DFT results

[r2SCAN+D3(BJ)] AlB3N3As (P3m1), at 4 GPa: volume change = -6.351 %
[PBEsol] Ag2FBr (Amm2), at 12 GPa: volume change = -16.27 %
[PBE] tantalum(V) oxide (Ta2O5) (Pmmn, No. 59), pressurized to 6 GPa: volume change = -2.746 %
[r2SCAN] Al2Nb3ZrC2 (P3m1, No. 156), pressurized to 1.5 GPa: volume change = -0.873 %